DFT results

1. H-precovered InN(0001), reaction GaH(g) + H* → GaH2* (insertion in a surface bond) at a surface In atom, fractional H surface coverage 0.75, slab supercell with 1.30 nm² surface area per side: r²SCAN+rVV10 Bader charge of the reacting In atom at the transition state 1.41 e, Bader charge of the reacting H atom at the transition state -0.38 e, Bader charge of the reacting Ga atom at the transition state 1.06 e
2. otherwise clean InP(001) with the (2×4) mixed-dimer reconstruction, reaction C2H5* → H* + C2H4(g) (β-hydride elimination; the group's β H atom goes to a surface P atom that is bonded to its site) at the two atoms of one dimer (In-C2H5 and bare P), 2.77 nm² simulation cell: r²SCAN+rVV10 Bader charge of the reacting In atom at the transition state 0.57 e, Bader charge of the reacting P atom at the transition state -0.59 e, Bader charge of the reacting H atom at the transition state -0.08 e
3. unpassivated surface of amorphous InGaZnO4, etch step PF3(g) → F (on 1 In and 1 Zn) + PF2 (on 1 O) (PF3 breaking its P-F bond), lateral cell size: 1.16 nm²: r²SCAN+rVV10 (remark: one patch of a glass that a learned potential made; charges from the smooth valence density) Bader charge of the reacting In atom at the transition state 1.85 e, Bader charge of the reacting O atom at the transition state -1.19 e, Bader charge of the reacting P atom at the transition state 2.32 e, Bader charge of the reacting F atom at the transition state -0.82 e